Formula	Symmetry	Functional	Remark	ΔHf [eV per atom]	experiment
fluorite-type SnO2	-	rSCAN	doubtful: it includes the strain energy of another functional's geometry	-1.70	SnO2 (tetragonal, P42/mnm): formation enthalpy = -577.63 kJ/mol, or -1.9956 eV/atom (298 K)
Hf2TaC2N	P-3m1	r2SCAN	doubtful: it includes the strain energy of another functional's geometry	-1.37	-
Pd3Cu3Sn2	P-6m2	r2SCAN	-	-0.25	-
HgCdS2	P3m1	PBE+D4	-	-0.44	-
TaNbSi2	Fm-3m	PBEsol	-	-0.21	-
Ge2Si	I41/amd	LDA	-	0.01	-
MgBe7	P-6m2	PBE	-	0.26	-
Y3LuPt4Sb4	P-43m	optB88-vdW	doubtful: it includes the strain energy of another functional's geometry	-1.15	-